{"compound": "Fe4CoGa", "space_group": "Cm", "method": "DFT (r2SCAN)", "remark": "doubtful: the cell and its end members may not have kept one structure", "enthalpy of mixing ΔH_mix from the C2/m end members Co5Ga and Fe5Ga [meV per atom]": -60.86}